crystal, system, functional, smallest bonded Cu–Cu distance [Å], longest Cu–Cu bond length [Å], Cu(surface)-Br(adsorbate) bond distance [Å]
adsorbate-free Cu(111), "surface Cu atom (bonded to 9 Cu, and to Br of the adsorbate; level with the adsorbate-free surface's top heavy atom; one of 4 alike) beside intact adsorbed AlBr3, at a coverage of 1.14/nm²", r2SCAN+rVV10, 2.49, 2.56, 2.86